Ba$_{2}$PtIn$_{6}$ (space group No. 164) by r2SCAN -> average Bader charge of Ba 1.14 e, average Bader charge of Pt -1.31 e, average Bader charge of In -0.16 e
LaMg$_{4}$Pd$_{2}$ (space group No. 136) by r2SCAN -> average Bader charge of La 1.43 e, average Bader charge of Mg 1.35 e, average Bader charge of Pd -3.41 e
Zr$_{3}$PdPt$_{2}$ZnGa$_{2}$ (space group No. 38) by r2SCAN -> average Bader charge of Zr 1.74 e, average Bader charge of Pd -1.20 e, average Bader charge of Pt -1.96 e, average Bader charge of Zn -0.09 e, average Bader charge of Ga -0.01 e
NaTlPo (space group No. 129) by r2SCAN+rVV10 -> average Bader charge of Na 0.81 e, average Bader charge of Tl 0.29 e, average Bader charge of Po -1.10 e
La$_{3}$AsNS (space group No. 11) by r2SCAN+rVV10 -> average Bader charge of La 1.63 e, average Bader charge of As -1.79 e, average Bader charge of N -1.67 e, average Bader charge of S -1.44 e
mercury(II) selenide (space group No. 59) by r2SCAN+rVV10 -> average Bader charge of Hg 0.39 e, average Bader charge of Se -0.39 e
plumbic oxide (space group No. 62) by r2SCAN -> average Bader charge of Pb 2.15 e, average Bader charge of O -1.08 e
Rb$_{2}$CoO$_{4}$ (space group No. 62) by r2SCAN+U -> average Bader charge of Rb 0.89 e, average Bader charge of Co 1.68 e, average Bader charge of O -0.86 e